Simulation summary

Nb8Sr7BaO24 in Pm-3m
functional: r2SCAN
imaginary dielectric function ε2 (interband only) at 3 eV: 0.71
imaginary dielectric function ε2 (interband only) at 5 eV: 1.4

SnY4Te3 in Cmmm
functional: r2SCAN+rVV10
elastic tensor component C44: 23.0 GPa
elastic tensor component C55: 70.2 GPa
elastic tensor component C66: 22.3 GPa

Au2SbAs in R-3m
functional: r2SCAN
zz component of the As electric-field-gradient tensor in its principal axis system: 1.03 ×10²¹ V/m²
asymmetry parameter of the electric field gradient at As: 0.01
As quadrupolar coupling constant CQ (absolute value): 7.77 MHz
highest nuclear quadrupole resonance frequency of arsenic: 3.88 MHz

Bi2Pd8Sb in C2/m
functional: r2SCAN
atomic volume: 17.5 Å³ per atom

Pa2Ce2O7 in Fd-3m
functional: r2SCAN
atomic volume: 15.3 Å³ per atom

La2Pd2Sn in Immm
functional: r2SCAN
imaginary dielectric function ε2 (interband only) at 3 eV: 9.3
imaginary dielectric function ε2 (interband only) at 5 eV: 9.4

AuCu3Ca2Ge4 in P-4m2
functional: r2SCAN
imaginary dielectric function ε2 (interband only) at 3 eV: 10
imaginary dielectric function ε2 (interband only) at 5 eV: 7.7

Al3Cr4Hf2C3 in C2/c
functional: r2SCAN
slope of ln(magnetic moment) vs. ln(volume): 3.22
incompressibility K: 152 GPa

Ga4Ba5Se10 in Fmm2
functional: r2SCAN+rVV10
shear elastic modulus: 23.1 GPa
modulus of elasticity: 57.6 GPa
Poisson's ratio (μ): 0.25
theoretical density: 5.42 g/cm^3
incompressibility K: 37.0 GPa
AU: 0.29

VRb2CsO4 in Pmn21
functional: r2SCAN
V–O nearest-neighbor distance: 1.72 Å
Rb–O nearest-neighbor distance: 2.71 Å
Cs–O nearest-neighbor distance: 3.03 Å

GaIrTa in P-62m
functional: r2SCAN
4p-projected electron count per Ga site in the occupied bands: 2.4
occupied Ga 4p band centre relative to EF: -4.26 eV

InAcLi2O4 in I-42m
functional: r2SCAN + spin-orbit coupling
r2SCAN+SOC band gap: 3.09 eV

Pd4LaSe2 in P42/mnm
functional: r2SCAN
enthalpy of formation: -0.83 eV/atom

SnScAuS3 in Cmcm
functional: r2SCAN
conduction-band effective mass along b: 0.31 m_e
electron effective mass along the a axis: 0.42 m_e
electron effective mass along the c axis: 0.59 m_e

ZnSrBaP2 in Cmc21
functional: r2SCAN+rVV10 shifted to the HSE06 gap
calculated absorption onset relative to the band gap: 0.35 eV
lowest photon energy with direct absorption coefficient α_dir ≥ 10 μm⁻¹: 2.41 eV
direct absorption coefficient at 589 nm: 4.4 per μm
ideal solar cell efficiency η (thickness L = 0.5 μm, direct absorption): 22.4 %

PdTlF6 in P-1
functional: r2SCAN shifted to the HSE06 gap
refractive index extrapolated to infinite wavelength: 1.84
electronic contribution to the dielectric constant: 3.38
real refractive index (589 nm): 1.94
optical birefringence (λ → ∞): 0.128
Δn at 589 nm: 0.193
lowest photon energy with direct absorption coefficient α_dir ≥ 1 μm⁻¹: 2.71 eV

Y2MgAu3Al4 in P-4m2
functional: r2SCAN
CIELAB lightness L*: 73
CIELAB a*: 0.00
CIELAB b*: -1
C* value in CIELAB color space: 1

SnMgSrSe4 in Fdd2
functional: r2SCAN+rVV10
enthalpy of formation: -1.29 eV/atom

K4SrC3N6 in Im-3m
functional: r2SCAN shifted to the HSE06 gap
refractive index extrapolated to infinite wavelength: 1.77
electronic contribution to the dielectric constant: 3.12
real refractive index (589 nm): 1.81
reciprocal dispersive power: 27
lowest photon energy with direct absorption coefficient α_dir ≥ 1 μm⁻¹: 5.36 eV
calculated absorption onset relative to the band gap: 0.61 eV

AlIn2TlF6 in P-1
functional: r2SCAN
conduction-band effective mass at 16° from [101]: 0.39 m_e
conduction-band effective mass at 27° from [1−1−1]: 0.47 m_e
conduction-band effective mass at 16° from [11−1]: 0.88 m_e

C10H14CdN4O4 in P-1
functional: r2SCAN+rVV10
calculated direct band gap: 5.04 eV

Al4GaY in Immm
functional: r2SCAN
Drude plasma energy ħΩ_p: 6.07 eV
root mean square (RMS) electron velocity on the Fermi surface: 8.61 ×10⁵ m/s
ρ0λ product: 12.2 ×10⁻¹⁶ Ω m²
min. plasma freq.: 5.55 eV
ħω_p (max): 6.40 eV
product of resistivity and electron mean free path along the most favourable axis: 11.1 ×10⁻¹⁶ Ω m²

GaIrRuV in F-43m, 193Ir Mössbauer effect
functional: r2SCAN
Ir isomer shift δ (vs. Ir metal): 0.03 mm/s
Mössbauer quadrupole splitting of iridium: 0.00 mm/s

Zr2PtGa2 in P4/mbm
functional: r2SCAN
4d-projected electron count per Zr site in the occupied bands: 3.0
occupied Zr 4d band centre relative to EF: -2.01 eV
5d-projected electron count per Pt site in the occupied bands: 8.8
occupied Pt 5d band centre relative to EF: -3.65 eV
4s-projected electron count per Ga site in the occupied bands: 1.1
occupied Ga 4s band centre relative to EF: -7.13 eV

Sn4Zn in I4/mmm
functional: r2SCAN
mean Zn Bader volume: 16.8 Å³
mean Sn Bader volume: 28.9 Å³

SnIn6Mg in P4/mmm
functional: r2SCAN
atomic volume: 25.4 Å³ per atom

C22H10Cl2F2O4 in P21/c
functional: r2SCAN+rVV10
3p-projected electron count per Cl site in the occupied bands: 5.1
occupied Cl 3p band centre relative to the VBM: -2.16 eV
2p-projected electron count per F site in the occupied bands: 5.3
occupied F 2p band centre relative to the VBM: -5.18 eV

Al3Ir2Sr2 in C2/m
functional: r2SCAN
bulk modulus: 78 GPa

PuAuBr4 in C2/c
functional: r2SCAN+rVV10
magnetic moment per atom: 0.00 μB/atom

Ga4Sc3Y in P4/mmm
functional: r2SCAN
elastic tensor component C11: 149 GPa
elastic tensor component C12: 16.3 GPa
elastic tensor component C13: 70.2 GPa
elastic tensor component C33: 97.4 GPa
elastic tensor component C44: 66.6 GPa
elastic tensor component C66: 12.0 GPa

Zn2Pd9Cr in P4/mmm
functional: r2SCAN
Drude plasma energy ħΩ_p: 3.67 eV
root mean square (RMS) electron velocity on the Fermi surface: 2.66 ×10⁵ m/s
ρ0λ product: 11.6 ×10⁻¹⁶ Ω m²
min. plasma freq.: 3.04 eV
ħω_p (max): 3.94 eV
product of resistivity and electron mean free path along the most favourable axis: 10.6 ×10⁻¹⁶ Ω m²

RuMnSr4O8 in P4/mmm
functional: r2SCAN+U
Drude plasma energy ħΩ_p: 2.08 eV
root mean square (RMS) electron velocity on the Fermi surface: 4.44 ×10⁵ m/s
ρ0λ product: 55.6 ×10⁻¹⁶ Ω m²
min. plasma freq.: 0.05 eV
ħω_p (max): 2.54 eV
product of resistivity and electron mean free path along the most favourable axis: 37.1 ×10⁻¹⁶ Ω m²